Calculated properties

compound; symmetry; method; remark; result
TiAlN₂(110) [rock salt (100)] grown on LiO(101̄0); -; r2SCAN+rVV10; -; "shortest distance across 1.69 Å; interface dipole -0.353 eV"
Zn₃Mo₂O₉(001) grown on YTaO₄(010); -; r2SCAN+rVV10; -; "work of separation 1.11 J/m²; shortest distance across 2.22 Å; interface dipole -0.494 eV"
Li₃PO₄(101) grown on InP(100); -; r2SCAN+rVV10; -; "work of separation 0.780 J/m²; shortest distance across 2.18 Å; interface dipole -0.839 eV"
Hf₃AlN(001)/orthorhombic SrZrO₃(001) contact; -; r2SCAN+rVV10 with HSE06 band edges; this method failed a lab check: a barrier's change between two metals on one substrate; "electron barrier 0.760 eV; hole barrier 4.54 eV"
Au(111) grown on OsSb₂(010); -; r2SCAN+rVV10; this method failed a lab check: work of separation; work of separation 1.60 J/m²
ZrTe(101̄0) grown on Cu(100), coincidence cell 4; -; r2SCAN+rVV10; -; "work of separation 1.22 J/m²; shortest distance across 2.49 Å; contact potential 0.00485 eV"
Immm Nb3B4(001) on F-43m TaRuSb(110); -; r2SCAN+rVV10; -; "shortest distance across 2.54 Å; interface dipole -0.0318 eV"
TmNiSb(100) grown on FeSi(100), coincidence cell 2; -; r2SCAN+rVV10; -; "work of separation 3.42 J/m²; shortest distance across 2.20 Å; interface dipole -0.836 eV"
N₆Sc₈Zr; C2/m; r2SCAN; -; "shear modulus 103 GPa; Young's modulus 250 GPa"
KNbO₃(010)/Mg₂Sn(111) heterointerface, coincidence cell 3; -; r2SCAN+rVV10 with HSE06 band edges; -; "valence offset (film less substrate) -4.03 eV; conduction offset (film less substrate) -0.777 eV"
Ta₂Ni(110) grown on PdCoO₂(0001); -; r2SCAN+rVV10; -; "work of separation 6.22 J/m²; shortest distance across 2.59 Å; contact potential -0.499 eV"
BaSnO₃(100) grown on KTaO₃(100); -; r2SCAN+rVV10; -; "work of separation 1.17 J/m²; shortest distance across 2.11 Å; interface dipole 2.43 eV"
Ac(100) grown on NaInSe₂(101̄4); -; r2SCAN+rVV10; -; "shortest distance across 3.20 Å; interface dipole -1.22 eV"
Pnnm FeP2(101) on Fd-3m Ge(100); -; r2SCAN+rVV10 with HSE06 band edges; -; "valence offset (film less substrate) -1.16 eV; conduction offset (film less substrate) -0.219 eV"
C2/c LaNbO4(110) on P42/mnm MgSb2O6(001); -; r2SCAN+rVV10; -; "work of separation 1.57 J/m²; shortest distance across 1.94 Å; interface dipole -2.21 eV"
P63/mmc TaS2(0001) on R-3m KNdS2(10-14); -; r2SCAN+rVV10; -; "shortest distance across 3.19 Å; interface dipole 1.11 eV"